DFT results

- tetragonal Zn₃BeSe₄ (No. 121): r²SCAN+rVV10 formation enthalpy -0.85 eV atom⁻¹